Computed values

1. TiNbCo5Pt (space group Pmm2): r2SCAN DOS within ~0.2 eV of E_F 0.693 states/eV per atom, VRH shear modulus G 145.4 GPa, Hill-averaged Young's modulus 365.9 GPa, Voigt-Reuss-Hill Poisson ratio ν_VRH 0.258, longitudinal sound velocity v_l (polycrystalline) 6.413 km s⁻¹, speed of sound (shear waves, polycrystal) 3.662 km s⁻¹
2. orthorhombic Ca₂SnO₄ (space group Pbam, no. 55): r2SCAN effective mass of electrons 0.38 mₑ
3. trigonal HgMnSeTe (space group P3m1, no. 156): PBEsol total magnetic moment per atom 1.23 μB/atom
4. rhombohedral Mo₂CrMn₃ (space group R3̄m, no. 166): PBEsol+DMFT max. long-lived d moment (PM state) 0.460 μ_B, largest instantaneous d-shell magnetic moment 2.032 μ_B, quasiparticle mass enhancement 1.396
5. FeRhNi4 (space group Amm2): PBEsol E_form -0.03 eV/atom
6. monoclinic RhCo₆ (space group C2/m, no. 12), +1% (001) biaxial strain: r2SCAN a-axis lattice constant 11.00 Å, length of lattice vector b 2.582 Å, lattice constant c 6.151 Å, crystallographic density D_x 9.349 g cm⁻³, mean NN distance 2.472 Å, d_min(Co–first shell) 2.450 Å
7. hexagonal HfSSe (space group P6₃mc, no. 186), -0.75% [11̄00] uniaxial strain: DD-RSH-CAM calculated E_gap 1.38 eV
8. cubic TiCo (space group Pm3̄m, no. 221): PBEsol (remark: not the ground state; without LO-TO splitting) highest phonon wavenumber at q = 0 (without LO–TO splitting) 235 cm^-1